Relaxed structures from a DFT study of Cd on Ga's site at the Ga core of the 30° Shockley partial in GaSb (F-43m)

They can include metastable forms and reference structures, such as a clean host or a free molecule. Learned potentials proposed many of the starting structures, and made any amorphous part.

The defect in the perfect supercell (CdGa287Sb288, charge -1), relaxed in r2SCAN:
576
Lattice="22.5373 -21.2484 0 22.5373 21.2484 0 0 0 17.3492" pbc="T T T"
Sb 22.535 -18.594 0
Ga 25.038 -17.709 0.001
Sb 25.037 -15.053 0.001
Sb 17.528 -15.048 0.001
Ga 20.032 -14.164 0.001
Ga 27.541 -14.168 0.001
Sb 12.52 -11.508 0
Sb 20.031 -11.508 0.001
Sb 27.54 -11.512 0.002
Ga 15.024 -10.622 0
Ga 22.536 -10.624 0
Ga 30.044 -10.626 -0.001
Sb 15.024 -7.967 0
Sb 22.533 -7.969 0
Sb 30.017 -7.97 0.017
Ga 10.016 -7.08 0
Ga 17.527 -7.082 0
Ga 25.037 -7.084 0
Sb 10.016 -4.425 0
Sb 17.529 -4.426 0
Sb 25.043 -4.428 0
Ga 5.005 -3.541 0
Ga 12.52 -3.539 0
Ga 20.034 -3.543 0
Ga 27.55 -3.546 -0.001
Sb 5.006 -0.885 0
Sb 12.521 -0.884 0
Sb 20.035 -0.888 0
Sb 27.549 -0.888 0
Sb 35.048 -0.856 0.017
Sb 42.568 -0.889 -0.001
Ga 7.51 0.001 0
Ga 15.025 0.003 0
Ga 22.54 -0.001 0
Ga 30.055 -0.003 -0.001
Ga 37.561 0.004 -0.001
Sb 7.512 2.656 0
Sb 15.026 2.658 -0.001
Sb 22.539 2.655 -0.001
Sb 30.051 2.654 0
Sb 37.562 2.661 0.002
Ga 10.017 3.545 0.001
Ga 17.531 3.542 -0.001
Ga 25.044 3.541 0
Ga 32.553 3.546 0
Ga 40.065 3.545 0.001
Sb 10.018 6.198 -0.001
Sb 17.53 6.196 -0.001
Sb 25.043 6.197 -0.001
Sb 32.553 6.202 0
Ga 12.522 7.098 -0.001
Ga 20.032 7.085 0
Ga 27.546 7.083 0
Ga 35.057 7.085 0
Sb 20.032 9.739 -0.001
Sb 27.546 9.739 0
Ga 15.046 10.621 0.032
Ga 22.534 10.625 0
Ga 30.049 10.627 0
Sb 22.538 13.28 -0.001
Sb 30.05 13.283 0
Ga 17.538 14.146 0.032
Ga 25.04 14.165 -0.001
Sb 25.039 16.821 -0.001
Ga 20.018 17.7 -0.001
Ga 22.532 21.245 0.001
Sb 15.073 13.245 0.072
Ga 21.281 -17.709 2.169
Sb 21.282 -15.052 2.169
Sb 28.798 -15.05 2.169
Ga 16.276 -14.163 2.17
Ga 23.786 -14.167 2.17
Sb 16.276 -11.507 2.169
Sb 23.785 -11.511 2.17
Sb 31.305 -11.507 2.166
Ga 11.268 -10.622 2.168
Ga 18.779 -10.623 2.169
Ga 26.289 -10.626 2.17
Sb 11.269 -7.966 2.168
Sb 18.779 -7.967 2.169
Sb 26.275 -7.971 2.176
Sb 33.813 -7.964 2.156
Ga 13.772 -7.081 2.168
Ga 21.283 -7.084 2.169
Ga 28.775 -7.086 2.179
Ga 36.337 -7.103 2.18
Sb 6.259 -4.425 2.168
Sb 13.773 -4.425 2.168
Sb 21.286 -4.429 2.168
Sb 28.8 -4.429 2.17
Sb 36.307 -4.437 2.156
Ga 38.809 -3.551 2.161
Ga 8.763 -3.539 2.168
Ga 16.277 -3.54 2.168
Ga 23.791 -3.543 2.168
Ga 31.311 -3.549 2.159
Sb 1.251 -0.886 2.169
Sb 8.764 -0.884 2.169
Sb 16.278 -0.885 2.168
Sb 23.792 -0.887 2.168
Sb 31.303 -0.888 2.17
Sb 38.811 -0.891 2.166
Ga 3.754 0.001 2.169
Ga 11.268 0.002 2.169
Ga 18.783 -0.001 2.168
Ga 26.297 -0.003 2.167
Ga 33.801 0.021 2.179
Ga 41.313 -0.004 2.167
Sb 3.755 2.656 2.169
Sb 11.269 2.656 2.169
Sb 18.783 2.653 2.167
Sb 26.296 2.654 2.168
Sb 33.801 2.673 2.176
Sb 41.316 2.654 2.169
Ga 6.259 3.543 2.169
Ga 13.773 3.545 2.168
Ga 21.287 3.54 2.168
Ga 28.8 3.54 2.168
Ga 36.309 3.545 2.17
Sb 13.774 6.198 2.167
Sb 21.287 6.196 2.168
Sb 28.799 6.197 2.168
Sb 36.309 6.201 2.17
Ga 8.766 7.087 2.167
Ga 16.288 7.063 2.181
Ga 23.79 7.083 2.168
Ga 31.301 7.086 2.169
Sb 16.29 9.708 2.184
Sb 23.791 9.738 2.168
Sb 31.301 9.742 2.168
Ga 11.275 10.63 2.161
Ga 18.785 10.621 2.174
Ga 26.294 10.625 2.168
Sb 18.814 13.278 2.184
Sb 26.296 13.281 2.167
Ga 21.306 14.162 2.181
Ga 28.797 14.168 2.168
Sb 21.284 16.82 2.167
Ga 23.785 17.706 2.168
Sb 22.535 -18.594 4.337
Ga 25.039 -17.707 4.338
Sb 17.526 -15.052 4.338
Sb 25.04 -15.051 4.338
Ga 20.03 -14.166 4.338
Ga 27.545 -14.165 4.337
Sb 12.519 -11.507 4.338
Sb 20.03 -11.51 4.338
Sb 27.546 -11.509 4.338
Ga 15.023 -10.622 4.338
Ga 22.534 -10.625 4.339
Ga 30.053 -10.623 4.335
Sb 15.022 -7.966 4.337
Sb 22.529 -7.97 4.341
Sb 30.051 -7.967 4.336
Ga 10.018 -7.08 4.336
Ga 17.526 -7.081 4.337
Ga 25.031 -7.084 4.344
Ga 32.562 -7.089 4.327
Sb 10.017 -4.425 4.337
Sb 17.529 -4.426 4.337
Sb 25.042 -4.428 4.338
Sb 32.558 -4.431 4.334
Sb 40.063 -4.431 4.334
Ga 5.007 -3.54 4.338
Ga 12.52 -3.539 4.337
Ga 20.034 -3.544 4.336
Ga 27.549 -3.544 4.337
Ga 35.066 -3.549 4.327
Sb 5.008 -0.884 4.338
Sb 12.521 -0.884 4.338
Sb 20.036 -0.889 4.335
Sb 27.547 -0.887 4.338
Sb 35.056 -0.888 4.336
Sb 42.567 -0.889 4.337
Ga 7.512 0.003 4.338
Ga 15.026 0.001 4.337
Ga 22.54 -0.002 4.336
Ga 30.052 -0.003 4.337
Ga 37.561 -0.004 4.335
Sb 7.513 2.658 4.337
Sb 15.026 2.656 4.337
Sb 22.54 2.653 4.336
Sb 30.05 2.655 4.338
Sb 37.56 2.654 4.338
Ga 10.018 3.546 4.337
Ga 17.535 3.53 4.342
Ga 25.044 3.54 4.336
Ga 40.063 3.54 4.337
Ga 32.551 3.551 4.343
Sb 10.019 6.2 4.337
Sb 17.538 6.18 4.346
Sb 25.044 6.196 4.336
Sb 32.551 6.206 4.34
Ga 12.525 7.088 4.336
Ga 20.038 7.079 4.339
Ga 27.547 7.082 4.337
Ga 35.057 7.086 4.338
Sb 12.523 9.742 4.334
Sb 20.04 9.734 4.34
Sb 27.548 9.739 4.336
Ga 15.032 10.621 4.338
Ga 22.542 10.621 4.339
Ga 30.049 10.628 4.336
Sb 22.556 13.278 4.346
Sb 30.053 13.283 4.335
Ga 17.534 14.159 4.338
Ga 25.053 14.166 4.342
Sb 25.042 16.822 4.337
Ga 20.029 17.701 4.336
Ga 22.533 21.246 4.337
Sb 15.028 13.277 4.354
Ga 21.282 -17.709 6.506
Sb 21.283 -15.052 6.506
Sb 28.799 -15.049 6.506
Ga 16.274 -14.165 6.506
Ga 23.787 -14.166 6.506
Sb 16.274 -11.509 6.506
Sb 23.788 -11.51 6.506
Sb 31.305 -11.507 6.506
Ga 11.268 -10.621 6.506
Ga 18.778 -10.624 6.506
Ga 26.293 -10.624 6.506
Sb 11.268 -7.965 6.506
Sb 18.774 -7.968 6.506
Sb 26.293 -7.968 6.506
Sb 33.807 -7.966 6.506
Ga 13.771 -7.08 6.506
Ga 21.276 -7.083 6.506
Ga 28.802 -7.086 6.506
Ga 36.316 -7.088 6.506
Sb 6.261 -4.424 6.506
Sb 13.772 -4.425 6.506
Sb 21.285 -4.428 6.506
Sb 28.801 -4.429 6.506
Sb 36.308 -4.429 6.506
Ga 8.764 -3.538 6.506
Ga 16.277 -3.541 6.506
Ga 23.79 -3.542 6.506
Ga 31.309 -3.548 6.506
Ga 38.813 -3.549 6.506
Sb 1.25 -0.886 6.506
Sb 8.765 -0.883 6.506
Sb 16.278 -0.886 6.506
Sb 23.79 -0.887 6.506
Sb 31.304 -0.889 6.506
Sb 38.811 -0.89 6.506
Ga 3.754 0.001 6.506
Ga 11.269 0.003 6.506
Ga 18.786 -0.01 6.506
Ga 26.295 -0.001 6.506
Ga 33.809 -0.004 6.506
Ga 41.315 -0.005 6.506
Sb 18.789 2.642 6.506
Sb 3.756 2.657 6.506
Sb 11.27 2.658 6.506
Sb 26.295 2.655 6.506
Sb 33.804 2.655 6.506
Sb 41.316 2.653 6.506
Ga 6.26 3.544 6.506
Ga 13.775 3.544 6.506
Ga 21.29 3.537 6.506
Ga 28.799 3.541 6.506
Ga 36.308 3.541 6.506
Sb 13.775 6.198 6.506
Sb 21.292 6.192 6.506
Sb 28.798 6.198 6.506
Sb 36.308 6.198 6.506
Ga 8.767 7.087 6.506
Ga 16.282 7.078 6.506
Ga 23.795 7.08 6.506
Ga 31.299 7.092 6.506
Sb 16.281 9.732 6.506
Sb 23.796 9.735 6.506
Sb 31.3 9.746 6.506
Ga 11.275 10.626 6.506
Ga 18.784 10.622 6.506
Ga 26.298 10.623 6.506
Sb 18.788 13.278 6.506
Sb 26.308 13.279 6.506
Ga 21.291 14.163 6.506
Ga 28.807 14.168 6.506
Sb 21.285 16.82 6.506
Ga 23.787 17.705 6.506
Sb 22.535 -18.594 8.675
Ga 25.039 -17.707 8.674
Sb 17.526 -15.052 8.674
Sb 25.04 -15.051 8.674
Ga 20.03 -14.166 8.674
Ga 27.545 -14.165 8.675
Sb 12.519 -11.507 8.674
Sb 20.03 -11.51 8.674
Sb 27.546 -11.509 8.674
Ga 15.023 -10.622 8.675
Ga 22.534 -10.625 8.673
Ga 30.052 -10.623 8.677
Sb 15.022 -7.966 8.675
Sb 22.529 -7.97 8.671
Sb 30.051 -7.967 8.676
Ga 10.018 -7.08 8.676
Ga 17.525 -7.082 8.676
Ga 25.031 -7.084 8.668
Ga 32.562 -7.089 8.685
Sb 10.017 -4.425 8.675
Sb 17.529 -4.426 8.675
Sb 25.042 -4.428 8.674
Sb 32.557 -4.431 8.678
Sb 40.064 -4.431 8.678
Ga 5.007 -3.54 8.675
Ga 12.52 -3.539 8.675
Ga 20.034 -3.544 8.676
Ga 27.549 -3.544 8.675
Ga 35.066 -3.549 8.685
Sb 5.008 -0.884 8.674
Sb 12.521 -0.884 8.675
Sb 20.036 -0.89 8.677
Sb 27.547 -0.887 8.674
Sb 35.056 -0.888 8.676
Sb 42.567 -0.889 8.676
Ga 7.512 0.003 8.674
Ga 15.026 0.001 8.675
Ga 22.54 -0.002 8.676
Ga 30.052 -0.003 8.675
Ga 37.561 -0.004 8.677
Sb 7.513 2.658 8.675
Sb 15.026 2.656 8.675
Sb 22.54 2.653 8.676
Sb 30.05 2.655 8.674
Sb 37.56 2.654 8.674
Ga 10.018 3.546 8.675
Ga 17.535 3.53 8.671
Ga 25.044 3.54 8.676
Ga 40.063 3.54 8.675
Ga 32.551 3.551 8.669
Sb 10.019 6.2 8.676
Sb 17.539 6.18 8.666
Sb 25.044 6.196 8.676
Sb 32.551 6.206 8.672
Ga 12.525 7.087 8.676
Ga 20.038 7.079 8.673
Ga 27.547 7.082 8.675
Ga 35.056 7.086 8.674
Sb 12.523 9.742 8.678
Sb 20.04 9.734 8.672
Sb 27.548 9.739 8.676
Ga 15.032 10.621 8.674
Ga 22.542 10.621 8.672
Ga 30.049 10.628 8.676
Sb 15.028 13.277 8.657
Sb 22.556 13.278 8.666
Sb 30.053 13.283 8.677
Ga 17.534 14.159 8.675
Ga 25.054 14.166 8.67
Sb 25.042 16.822 8.675
Ga 20.029 17.702 8.676
Ga 22.533 21.246 8.675
Ga 21.281 -17.709 10.843
Sb 21.282 -15.052 10.843
Sb 28.798 -15.05 10.843
Ga 16.275 -14.163 10.842
Ga 23.785 -14.167 10.842
Sb 16.275 -11.507 10.843
Sb 23.785 -11.511 10.842
Sb 31.305 -11.507 10.845
Ga 11.268 -10.622 10.844
Ga 18.779 -10.623 10.843
Ga 26.289 -10.627 10.842
Sb 11.269 -7.966 10.844
Sb 18.778 -7.967 10.843
Sb 26.275 -7.971 10.836
Ga 13.772 -7.081 10.844
Ga 21.283 -7.084 10.843
Ga 28.775 -7.086 10.833
Ga 36.336 -7.102 10.831
Sb 6.26 -4.425 10.844
Sb 13.773 -4.425 10.844
Sb 21.286 -4.429 10.844
Sb 28.8 -4.429 10.842
Ga 8.763 -3.539 10.844
Ga 16.277 -3.54 10.844
Ga 23.791 -3.544 10.844
Sb 1.252 -0.885 10.843
Sb 8.764 -0.884 10.843
Sb 16.278 -0.885 10.844
Sb 23.792 -0.887 10.844
Sb 31.303 -0.888 10.842
Sb 38.811 -0.891 10.845
Ga 3.754 0.001 10.843
Ga 11.268 0.002 10.843
Ga 18.783 -0.002 10.845
Ga 26.297 -0.003 10.844
Ga 33.801 0.021 10.833
Ga 41.313 -0.004 10.845
Sb 3.756 2.656 10.843
Sb 11.269 2.656 10.843
Sb 18.783 2.653 10.845
Sb 26.296 2.654 10.844
Sb 33.801 2.673 10.836
Sb 41.316 2.654 10.843
Ga 6.26 3.543 10.843
Ga 13.773 3.544 10.844
Ga 21.287 3.541 10.844
Ga 28.8 3.54 10.844
Ga 36.309 3.545 10.842
Sb 13.774 6.198 10.845
Sb 21.287 6.196 10.845
Sb 28.799 6.197 10.844
Sb 36.309 6.201 10.842
Ga 8.766 7.087 10.845
Ga 16.288 7.063 10.831
Ga 23.791 7.082 10.844
Ga 31.301 7.086 10.843
Sb 16.29 9.707 10.828
Sb 23.791 9.738 10.845
Sb 31.301 9.742 10.844
Ga 18.784 10.621 10.838
Ga 26.294 10.625 10.844
Sb 18.814 13.278 10.828
Sb 26.296 13.281 10.845
Ga 21.307 14.162 10.831
Ga 28.798 14.168 10.845
Sb 21.285 16.82 10.845
Ga 23.786 17.706 10.844
Sb 33.813 -7.964 10.856
Sb 36.307 -4.437 10.856
Ga 38.809 -3.55 10.851
Ga 31.311 -3.549 10.853
Ga 11.275 10.63 10.851
Sb 15.073 13.245 12.939
Sb 22.535 -18.594 13.011
Ga 25.037 -17.709 13.011
Sb 25.037 -15.053 13.011
Sb 17.528 -15.048 13.011
Ga 20.032 -14.164 13.011
Ga 27.541 -14.168 13.011
Sb 12.52 -11.508 13.012
Sb 20.031 -11.508 13.011
Sb 27.54 -11.513 13.01
Ga 15.024 -10.622 13.012
Ga 22.536 -10.624 13.012
Ga 30.044 -10.626 13.013
Sb 15.024 -7.967 13.012
Sb 22.533 -7.969 13.012
Sb 30.018 -7.97 12.995
Ga 10.016 -7.08 13.012
Ga 17.527 -7.082 13.012
Ga 25.037 -7.085 13.011
Ga 32.52 -7.102 13.021
Sb 10.016 -4.425 13.012
Sb 17.529 -4.426 13.012
Sb 25.043 -4.428 13.012
Sb 32.566 -4.437 13.015
Sb 40.057 -4.437 13.02
Ga 5.005 -3.541 13.012
Ga 12.52 -3.539 13.012
Ga 20.034 -3.543 13.012
Ga 27.55 -3.546 13.013
Ga 35.064 -3.506 13.021
Sb 5.007 -0.885 13.012
Sb 12.521 -0.884 13.012
Sb 20.035 -0.888 13.012
Sb 27.549 -0.889 13.012
Sb 35.048 -0.857 12.995
Sb 42.568 -0.889 13.013
Ga 7.511 0.001 13.012
Ga 15.025 0.003 13.012
Ga 22.54 -0.001 13.012
Ga 30.055 -0.003 13.013
Ga 37.561 0.004 13.013
Sb 7.512 2.656 13.012
Sb 15.026 2.658 13.013
Sb 22.54 2.655 13.012
Sb 30.051 2.654 13.012
Sb 37.562 2.661 13.01
Ga 10.017 3.545 13.011
Ga 17.531 3.542 13.013
Ga 25.044 3.541 13.012
Ga 32.553 3.546 13.012
Ga 40.065 3.545 13.011
Sb 10.018 6.198 13.013
Sb 17.53 6.195 13.014
Sb 25.043 6.197 13.013
Sb 32.553 6.202 13.012
Ga 12.522 7.097 13.013
Ga 20.033 7.085 13.012
Ga 27.546 7.083 13.012
Ga 35.057 7.085 13.012
Sb 12.526 9.749 13.021
Sb 20.031 9.74 13.013
Sb 27.546 9.739 13.012
Ga 15.046 10.621 12.98
Ga 22.534 10.624 13.012
Ga 30.049 10.627 13.012
Sb 22.538 13.28 13.013
Sb 30.05 13.283 13.013
Ga 17.538 14.146 12.98
Ga 25.04 14.165 13.013
Sb 25.039 16.821 13.013
Ga 20.019 17.7 13.013
Ga 22.533 21.245 13.011
Ga 21.289 -17.698 15.181
Sb 28.784 -15.065 15.181
Sb 21.287 -15.044 15.181
Ga 16.276 -14.164 15.181
Ga 23.79 -14.162 15.18
Sb 16.276 -11.508 15.181
Sb 23.789 -11.508 15.181
Sb 31.28 -11.539 15.181
Ga 11.268 -10.622 15.181
Ga 18.78 -10.624 15.18
Ga 26.293 -10.624 15.18
Ga 33.767 -10.626 15.18
Sb 11.268 -7.966 15.181
Sb 18.779 -7.968 15.181
Sb 26.288 -7.968 15.18
Sb 33.712 -8.002 15.18
Ga 13.772 -7.081 15.181
Ga 21.283 -7.084 15.181
Ga 28.793 -7.087 15.18
Cd 36.307 -7.083 15.18
Sb 6.259 -4.425 15.181
Sb 13.773 -4.425 15.181
Sb 21.286 -4.428 15.181
Sb 28.803 -4.43 15.18
Sb 36.309 -4.33 15.18
Ga 8.763 -3.539 15.181
Ga 16.277 -3.54 15.181
Ga 23.791 -3.544 15.18
Ga 31.312 -3.549 15.181
Ga 38.802 -3.507 15.18
Sb 1.247 -0.89 15.181
Sb 8.764 -0.884 15.181
Sb 16.278 -0.885 15.181
Sb 23.792 -0.887 15.181
Sb 31.306 -0.89 15.18
Sb 38.833 -0.858 15.181
Ga 3.749 -0.005 15.181
Ga 11.268 0.004 15.181
Ga 18.783 -0.001 15.181
Ga 26.298 -0.003 15.18
Ga 33.808 0.005 15.18
Ga 41.328 0.02 15.181
Sb 3.749 2.65 15.181
Sb 11.269 2.658 15.181
Sb 18.784 2.653 15.181
Sb 26.296 2.654 15.181
Sb 33.804 2.662 15.18
Sb 41.325 2.672 15.181
Ga 6.252 3.532 15.181
Ga 13.773 3.549 15.181
Ga 21.287 3.542 15.181
Ga 28.8 3.541 15.181
Ga 36.309 3.543 15.18
Sb 13.774 6.203 15.181
Sb 21.285 6.197 15.181
Sb 28.798 6.197 15.181
Sb 36.309 6.199 15.181
Ga 8.748 7.064 15.181
Ga 16.278 7.096 15.181
Ga 23.789 7.083 15.181
Ga 31.301 7.087 15.181
Sb 16.269 9.747 15.181
Sb 23.789 9.739 15.181
Sb 31.301 9.742 15.181
Ga 18.773 10.629 15.181
Ga 26.292 10.624 15.181
Sb 18.769 13.283 15.181
Sb 26.296 13.281 15.181
Ga 21.272 14.159 15.18
Ga 28.797 14.167 15.181
Sb 21.279 16.817 15.181
Ga 23.78 17.702 15.181
Ga 32.52 -7.102 17.34
Sb 32.566 -4.437 17.346
Sb 40.057 -4.437 17.341
Ga 35.064 -3.506 17.339
Sb 12.526 9.75 17.341
